Calculated properties

compound, symmetry, system, theory, remark, result
Mo2C, Pbcn, "Hf on Mo's site, rich limits set by the pure elements or spontaneous vacancies, ignoring other compounds", optB86b-vdW on r²SCAN geometries, not checked against measurements, heat of solution of bulk hafnium at the Mo-rich limit -1.00 eV; heat of solution of bulk hafnium at the C-rich limit -1.28 eV
elementary step CHC(CH)O* → CHCO* + CH* on RuAl(110) with mixed Al/Ru termination, -, -, r²SCAN+rVV10//rev-vdW-DF2, not checked against measurements; the slab's lower magnetic state isn't used, "reaction energy relative to isolated adsorbed species, without coadsorbate interactions -0.77 eV"
ferroelectric LiNbO3, R3c, "Fe on Li's site, in the growth that favours it most, with chemical potentials relative to the elements of 0 eV for Fe and -2.33 eV for Li", r²SCAN with HSE06 band edges, an unsure finite-size correction; not checked against measurements, formation energy at the VBM for charge state +7 -11.47 eV
"Ti-doped Zn2SnO4 (P4122), 12.5% Ti_Sn, 1.5×10²¹ cm⁻³", -, "periodic array of neutral dopants, at the undoped r2SCAN lattice, no spin-orbit coupling", TASK on r²SCAN geometries, not checked against measurements, "mean energy of the lowest Ti d manifold in the conduction band above the VB edge 3.86 eV; bottom of the lowest Ti d level in the conduction band, above the valence band edge 3.67 eV; maximum energy of the lowest Ti d-derived band within the conduction band above E_VBM 4.05 eV; occupancy of the lowest-energy Ti d-like state in the CB 0.0 %; share on Ti of the lowest Ti d level in the conduction band 82 %"
hydrogenated amorphous silicon carbide (SiC:H) with 42% H (modelled as Si40C44H60), -, "reaction Si-C + HCl → Si-Cl + H-C of one molecule with one Si-C bond, at one 1.95 Å bond picked as typical, with the attacked Si bonded to 1 H and 3 C, and the leaving C to 4 Si at angles of 108°, 109° and 110° to the bond", r²SCAN on r²SCAN+rVV10 geometries, "barely checked against measurements; the glass is a bond-switching model; probably about 0.2 eV too low, to judge by coupled cluster on molecules; the highest of 2 saddles; a higher saddle may lie on the way", energy of the activated complex relative to the free gas and the bare glass 3.24 eV; E_a (from the molecule's lowest state next to the bond) 2.25 eV
the reaction Al(CH3)I* → AlI* + CH3* on Al-terminated D023-ZrAl3(110), -, -, rev-vdW-DF2, -, "transition-state Al–C bond length for the bond being broken 2.51 Å; abs(ν_imag) at the TS, rigid slab 90 cm^-1; q_ads(TS), net Bader charge -0.83 e; ZPVE correction to the forward barrier height -0.02 eV"
SiH3 adsorbed on Ru(0001) precovered with hexafluoroacetylacetonate at 1.3 per nm², -, "1.59 nm² cell, hfac: hexafluoroacetylacetonate", r²SCAN+rVV10//rev-vdW-DF2, the same calculation in rev-vdW-DF2 missed its lab check on clean surfaces, reaction energy of formation from gaseous SiH4 and gaseous H2 -3.00 eV
"amorphous multicomponent oxide with In, Ga and Zn cations in a mole ratio of 1:3:6", -, "O atom (bonded to 1 Ga and 3 Zn; 3.70 Å from the defect) at interstitial H (charge +1; as a hydroxyl; nearest metals Zn at 2.4 Å, Zn at 2.4 Å, Zn at 2.5 Å, In at 2.8 Å and Ga at 2.8 Å)", LAK on r²SCAN geometries, such values missed their lab check; a learned potential made the glass; includes a lasting rearrangement of the glass, nuclear quadrupole coupling constant C_Q of ¹⁷O 2.56 MHz
HF2⁻-induced splitting of SiH2(OH)-SnH3 (SiGeSn model cluster) at its Si–Sn bond under aqueous conditions, -, "3 further explicit waters, etchant at 1 mol/L, associative path", ωB97M-V/C-PCM//B3LYP-D4, this method missed its lab check, "Gibbs free energy of the reactant complex relative to the separated reactants at 25 °C 21.5 kJ mol⁻¹; free-energy difference at 25 °C (first intermediate, an adduct, minus separated reactants) 20.0 kJ mol⁻¹; second-intermediate free energy referenced to the free reactants (bond broken, entering group bonded to the centre, 25 °C) -13.9 kJ mol⁻¹; TS3 free energy relative to the reactants at infinite separation (Si-F bond-forming step with H transfer, T = 25 °C) 8.8 kJ mol⁻¹; G(Int3) − G(separated reactants) at 25 °C (Int3: bond cleaved, new group on the centre) -8.0 kJ mol⁻¹; ΔG(INT4) vs. separated reactants, bond cleaved and new group bound to the center, 25 °C -27.5 kJ mol⁻¹"
"amorphous multicomponent oxide with In, Ga and Zn cations in a mole ratio of 2:3:1", -, "24 In atoms, defect-free, quenched sample 8", r2SCAN, not checked against measurements; a learned potential made the glass, "average initial-state In 1s binding energy shift of the 10 atoms coordinated by 5 O, relative to the average over all In atoms 0.03 eV; average initial-state In 1s binding energy shift of the 13 atoms coordinated by 6 O, relative to the average over all In atoms -0.01 eV"
interstitial O near the interface of orthorhombic Hf0.5Zr0.5O2(100) on amorphous SiO2, -, "1.6 Å into the orthorhombic Hf0.5Zr0.5O2 from interface 2, bonded to 2 Hf + 1 O + 1 Zr at charge +2, bonded to 1 Hf + 2 Zr at charge -2", HISS, one site in one model; a metastable level in HSE06; includes a wider rearrangement of the stack; the defect moves or rebonds away from this site; the same calculation in HSE06 missed its lab check, "E(0/-1) − E_v, orthorhombic Hf0.5Zr0.5O2 3.32 eV; E(-1/-2) − E_v, orthorhombic Hf0.5Zr0.5O2 2.02 eV"
"Bi4/MoS2 monolayer, freestanding, with 1 in 16 top S atoms vacant", -, unreacted with the surface, r²SCAN+rVV10, this method missed its lab check; only one of the forms has an atom in the vacancy, energy of the heaped or upright form relative to the flat-lying form -2.06 eV
gaseous InF2I, -, name: difluoroiodoindium, binary-encounter-Bethe (BEB) theory on G0W0 levels//ωB97X-D3(BJ), this method missed its lab check, peak value of the total electron ionisation cross-section Q_ion 10.8 Å²
SiH2Cl2/Si-terminated TaSi2(10-12) with an F precoverage of 15.7 nm⁻², -, 1.53 nm² cell, r²SCAN+rVV10//rev-vdW-DF2, the same calculation in rev-vdW-DF2 missed its lab check on clean surfaces; the surface itself rearranges; the layer rearranges into a lower form than its reference; it may split as it lands; the search may have missed a lower arrangement of the layer; may include a further rebuilding of the surface, adsorbate binding energy (negative = attractive) -0.38 eV
reactant complex of the gas-phase oxidative addition MoCp2 + N2H4 → Mo(NH2)2Cp2, -, triplet, PBE0-D3(BJ)//ωB97X-D3(BJ), not checked against measurements, enthalpy relative to the separated reactants at 298 K -15.3 kJ mol⁻¹
wurtzite ZnO, P63mc, "Li on Zn's site next to a vacancy of O, charge 0, spin 1/2, about Cs symmetry, nucleus: O with 4 Zn at 1.94 to 2.00 Å, 3.22 Å from the atom with the most spin, mean of 2 alike", HSE06, this charge is never the stable one, l = 1 component of the spin population in the atom's PAW sphere 0.024 electrons
transition state for gas-phase ligand exchange between Ti(CH3)Cl3 and SiH(CH3)3 to give TiHCl3 and Si(CH3)4, -, singlet path, ωB97X-D3(BJ), -, magnitude of the imaginary vibrational frequency 209 cm^-1; Ti···Si separation in the additional bonding contact between the reactants 2.73 Å; Mayer bond order of the extra titanium–silicon bond connecting the two reactant fragments 0.41; Hirshfeld partial charge summed over the first reactant's atoms -0.16 e
(101) surface of α-cristobalite SiO2 with 4.9 Q³ silanols/nm², -, "band of the bend of OH bonded to Si (mixed with the Si-O stretch of OH bonded to Hf and Si; motion of the slab's own bonds; one mode per cell) at the reacting site after the step O-Hf(OMe)3* + H2S → O-Hf(OMe)2(SH)* + MeOH (earlier: Hf(OMe)4 monomer binds at O-H and loses OMe as MeOH), 1.6 nm² cell", PBEsol, "not checked against measurements; the product may have lower forms; less sure, as it couples to atoms that were held", "integrated IR absorption intensity per cell, polarised along the surface normal 86 km/mol"
wurtzite gallium(III) nitride, -, "nearest-neighbor Li_Ga–P_N pair, charge -1, spin 1/2, about C3v symmetry, nucleus: P with 3 Ga at 2.24 Å and 1 Li at 2.37 Å, part of the defect and with the most spin", PBEsol on HSE06 geometries, the isotropic part lacks core polarization; in a test radical the isotropic part was over 25% off the all-electron value, isotropic ³¹P hyperfine coupling constant 512 MHz; ³¹P dipolar HFC A_dip (A∥ = A_iso + 2A_dip) 161 MHz
amorphous Ga-Zn-O with Ga:Zn = 5:1, -, "O atom (bonded to 2 Ga and 1 Zn; 3.94 Å from the defect) at interstitial H (charge -1; as H on metal; nearest metals Ga at 1.7 Å, Ga at 1.9 Å, Ga at 2.7 Å, Ga at 3.3 Å and Ga at 3.4 Å)", r2SCAN, "such values missed their lab check; a learned potential made the glass; usually not the lowest form at this charge; the sign means little, as η is near 1", nuclear quadrupole coupling constant C_Q of ¹⁷O 4.35 MHz; quadrupolar asymmetry parameter η_Q 0.94
(2×1)-reconstructed Ge(100) with one H on every dimer atom after H→Br exchange of 6.3 per nm², -, 1.28 nm² cell, HSE06//r²SCAN+rVV10, r2SCAN+rVV10 missed its lab check on level shifts, "modification-induced vacuum level shift, measured against the potential deep inside the slab 1.31 eV"
wurtzite AlN, P63mc, "Ca on Al's site next to Y on Al's site, charge +1, spin 1, about Cs symmetry, nucleus: Al with 4 N at 1.85 to 1.90 Å, 1.9 Å from the atom with the most spin, mean of 2 alike", HSE06, the isotropic part lacks core polarization, smallest-magnitude principal component of A(²⁷Al) -13.3 MHz; ²⁷Al principal hyperfine constant A_ii (middle in magnitude) -14.3 MHz; principal ²⁷Al hyperfine coupling of largest magnitude -14.6 MHz
Ca/Ta co-doped tetragonal ZrO2 (P42/nmc) with 6.25% Ca and 12.5% Ta on the cation sites, -, "stress-free, one quasi-random Zr26Ta4Ca2O64 cell", HSE06, "not checked against measurements; the tetragonal cell is distorted, and is tetragonal only on average; the cell is held, and may deform if free", ⟨ε_∞⟩ 4.61
gaseous MnCp(CO), -, name: carbonyl(cyclopentadienyl)manganese, ωB97M-V//ωB97X-D3(BJ), not checked against measurements; spin-contaminated, adiabatic electron affinity (EA_a) 0.50 eV